Formula & System & Theory & Remark & Ground-state Si partial charge from intrinsic atomic orbitals [e] \\
\hline
SiO$_2$/Si(110) stack & Si atom (bonded to 4 O at 1.59 to 1.63 Å; 3.4 Å from the defect's centre; 2.5 Å into the amorphous SiO2 from the interface) at interstitial H (charge -1; 0.1 Å into the Si from the interface) in a stack & DFT-HSE06 & one small model of the interface & 1.81 \\